Calculated properties

Q: What does PBE give for LiNaNbO6Ta (space group No. 146) (+3.6% biaxial strain in the (0001) plane, other dimensions held)?
A: The effective mass of electrons is 1.24 m_0.